Computed values

DFT-r2SCAN gives the Sc₃Si₅/SiGe(001) contact an interface energy of 1.11 J/m².
r²SCAN+rVV10 with HSE06 band edges gives P6/mmm SrPd₅(0001) on top of F4̄3m SiGe(110) (remark: this method failed a lab check: a barrier's change between two metals on one substrate) an electron barrier of 0.842 eV and a hole barrier of 0.166 eV.
r²SCAN+rVV10 predicts that Fm-3m Cu(110) on P-3m1 La2O2Se(0001) (remark: this method failed a lab check: work of separation) has a work of separation of 1.44 J/m².
r²SCAN+rVV10 predicts that In(101)/BaWO₄(001) (scheelite type) (remark: this method failed a lab check: a work of adhesion's change between two substrates) has a work of separation of 0.370 J/m², a work of adhesion (at most twice the metal's surface energy) of 0.368 J/m² and a contact angle of 107 degrees.